DFT results

MgZn2S3 (magnesium zinc sulfide) (P31m), phosphorus-for-sulfur substitution (next to 4 Zn), substituted fraction x = 1/18; DFT-PBEsol; substitution energy 2.50 eV
cesium hexafluorobromate (R-3m), tellurium-for-bromine substitution, substituted fraction x = 1/4; PET-OMat-S (machine-learned potential); substitution energy -5.71 eV
CuIn2AsSe2 (I-4m2), Br substituting for Se, 1 in 10; DFT-HSE06 (remark: doubtful: it includes the strain energy of another functional's geometry); substitution energy 0.91 eV
SnSi2Ge3 (P-4m2), Bi substituting for Ge (site 2 of 4), 1 in 12; TM (remark: doubtful: it includes the strain energy of another functional's geometry); substitution energy 1.38 eV
In6GaP7 (indium gallium phosphide) (P1), sulfur-for-phosphorus substitution (site 2 of 4), substituted fraction x = 1/14; r2SCAN+rVV10 (remark: doubtful); substitution energy 0.19 eV
L21 NbRu2Al, gallium-for-aluminum substitution, substituted fraction x = 1/8; r2SCAN+SOC; substitution energy 0.64 eV
AgHgSBr (Pmma), arsenic-for-sulfur substitution, substituted fraction x = 1/8; PET-OMAD-S (machine-learned potential); substitution energy 1.06 eV
CuO (P42/mmc), Ge substituting for O, 1 in 16; DFT-r2SCAN; substitution energy 3.00 eV
beryllium diphosphide (C2/c), iridium-for-phosphorus substitution (site 1 of 5), substituted fraction x = 1/16; DFT-r2SCAN; substitution energy 1.51 eV
intermetallic GdNiZn (P31m), aluminum-for-nickel substitution (9-fold site), substituted fraction x = 1/9; DFT-HSE06 (remark: doubtful: it includes the strain energy of another functional's geometry); substitution energy 0.39 eV
lanthanum zinc titanate (P21/c), selenium-for-oxygen substitution (site 3 of 3), substituted fraction x = 1/24; DFT (LDA) (remark: doubtful: it includes the strain energy of another functional's geometry); substitution energy 5.59 eV
Al2AsSb (Pm), Si substituting for Al (site 1 of 6), 1 in 12; DFT-HSE06 (remark: doubtful: it includes the strain energy of another functional's geometry); substitution energy 1.91 eV